formula  system  method  remark  result
Cl adsorbed on clean GaN(10-10), coverage 12.2 nm⁻²  cell area 0.99 nm²  r2SCAN+rVV10  a rebuilt layer, which a real surface needn't reach  surface-modification-induced change in vacuum level relative to the electrostatic potential at the slab center 1.78 eV
a-In-Ga-O (cation ratio In:Ga = 1:5)  O atom (bonded to 3 Ga; 2.65 Å from the defect) at interstitial H (charge +1; as a hydroxyl; nearest metals Ga at 2.4 Å, Ga at 2.5 Å, In at 2.5 Å, Ga at 2.7 Å and Ga at 3.3 Å)  HSE06 on r2SCAN geometries  such values missed their lab check; a learned potential made the glass  ¹⁷O quadrupolar coupling constant C_Q 7.59 MHz
β-Si3N4  complex of a phosphorus substitutional on silicon and a boron substitutional on silicon (P_Si–B_Si), defect charge +1, C1 point symmetry  DFT (r2SCAN)  the defect has a further local mode, which wasn't calculated  mean bond length d_P–N from the defect P to its 4 nearest N atoms (84-atom host supercell, 1×1×1 k-mesh) 1.664 angstrom; mean bond length d_B–N from the defect B to its 2 nearest N atoms (84-atom host supercell, 1×1×1 k-mesh) 1.565 angstrom; total magnetic moment (spin contribution) 1 Bohr magnetons
the aqueous cleavage of the Si-C bond of Si(OH)2F-CH3 (a cluster model of a low-k organosilicate) by two HF  3 further explicit waters, etchant at 1 mol/L, its parts already together, associative path  PBE0-D3(BJ)/SMD//B3LYP-D4  this method missed its lab check  relative Gibbs energy of the post-reaction complex (25 °C, separated reactants as zero) -70.7 kJ mol⁻¹
orthorhombic (Pca2_1) HfO2(001) ferroelectric capacitor with Ti-terminated TiN(111) electrodes at zero bias  8 cation planes thick, rock-salt TiN strained to fit the film, abrupt single-domain model, polarization counted from cubic fluorite, with 1 O added for each outermost cation at its top interface, polarized toward the top interface, planes counted from the interface that the polarization points away from  r2SCAN+rVV10  not checked against measurements  DOS at the Fermi level in cation layer 7 0.0091 per eV per cation; DOS at the Fermi level in cation layer 8 0.067 per eV per cation
GaSb:C (F-43m, N_C = 2.7×10²⁰ cm⁻³, 1.56% of Sb sites)  periodically repeated neutral impurities, r2SCAN+rVV10 lattice of the pure host  DFT (r2SCAN)  -  mean linear eigenstrain of the cell -0.409 %; lattice strain Δa/a0 normalised by the number of dopant atoms per unit volume -14.90 Å^3
otherwise saturated H/Si(110) surface  reaction PH2* + H* → PH* + H2(g) (elimination from an adsorbed fragment; the group's H leaves with the other site's H) at two bonded surface atoms (Ge-PH2 and Ge-H), simulation cell of area 1.25 nm²  HSE06-D3(BJ)//r2SCAN+rVV10  not checked against measurements; the path's product lies well above the lowest  reaction energy to the separated products 2.16 eV; reaction energy to the adsorbed products, before desorption 2.10 eV; energy required to desorb the gaseous product 0.06 eV
product complex for the gas-phase ligand-exchange reaction Ti(CH3)Br3 + Al(CH3)3 → Ti(CH3)2Br2 + Al(CH3)2Br  multiplicity: singlet  PW6B95-D3(BJ)//ωB97X-D3(BJ)  not checked against measurements  H(298 K) − ΣH(free reactants, 298 K) -64.1 kJ mol⁻¹